{"formula": "Li2SnTeO6", "sg": "C2", "case": "element: Li, temperature: 600, vacancies: 2", "xc": "PET-MAD, by classical dynamics", "log₁₀ of the lithium self-diffusion coefficient (or its upper limit) from molecular dynamics with a universal machine-learning potential at 600 K with 2% of Li sites vacant [cm²/s]": -6.52, "log₁₀ Li-ion conductivity (or upper bound) at 600 K with 2% Li vacancies from MD with a universal interatomic potential [S/cm]": -1.40, "Li diffusion activation energy E_a (2% of Li sites vacant, MD with a universal MLIP) [eV]": 0.39}
{"formula": "CsLiY2O4", "sg": "R3m", "case": "element: Li, temperature: 600, vacancies: 2", "xc": "PET-MAD, by classical dynamics", "log₁₀ of the lithium self-diffusion coefficient (or its upper limit) from molecular dynamics with a universal machine-learning potential at 600 K with 2% of Li sites vacant [cm²/s]": -5.13, "log₁₀ Li-ion conductivity (or upper bound) at 600 K with 2% Li vacancies from MD with a universal interatomic potential [S/cm]": -0.54, "Li diffusion activation energy E_a (2% of Li sites vacant, MD with a universal MLIP) [eV]": 0.21}
{"formula": "Li3(SO4)Br", "sg": "P63mc", "case": "element: Li, temperature: 600, vacancies: 2", "xc": "PET-MAD, by classical dynamics", "log₁₀ of the lithium self-diffusion coefficient (or its upper limit) from molecular dynamics with a universal machine-learning potential at 600 K with 2% of Li sites vacant [cm²/s]": -6.27, "log₁₀ Li-ion conductivity (or upper bound) at 600 K with 2% Li vacancies from MD with a universal interatomic potential [S/cm]": -1.27}